Simulation summary

At the r2SCAN+rVV10 level, the band of the bend of SiH bonded to C and two Si (mixed with the skeletal bend at C bonded to four Si; C-Si stretch of SiH2 bonded to C and Si; the highest in wavenumber of 3 such; one mode per cell) at the reacting site after the step Si2H6(g) → Si2H5* + H* (at the two atoms of one dimer (bare Si and bare C)) on pristine Si(001)(2×1) (cell area 2.4 nm²) (remark: not checked against measurements; this method's intensities are noisy on Si and Ge, and weak ones by twofold or more; the product may have lower forms) shows an integrated IR absorption intensity per cell, polarised along the surface normal of 2.4 km/mol.
According to PBEsol, the band of the C-C stretch of CH bonded to two C and Hf (the higher in wavenumber of 2 such; 2 modes per cell) at the reacting site before the step O-Hf(C5H5)(NMe2)2* → O-HfH(C5H5)(NMe2)* + MeN=CH2 (earlier: HfCp(NMe2)3 binds at O-H and loses NMe2 as HNMe2) on α-cristobalite SiO$_{2}$(101) surface with 4.9 single silanol groups per nm² (cell area 1.6 nm²) (remark: not checked against measurements) has an integrated IR absorption intensity per cell, polarised along the surface normal of 0.4 km/mol.